Computed values

SevenNet-l3i5 (machine-learned potential) predicts that InAlO3 in Cm has a formation energy of -2.16 eV per atom. MEAM (force field) gives PtCu in P4/mmm (at 9 GPa) a lowest optical phonon at the zone centre (negative if imaginary) of 171.4 cm⁻¹.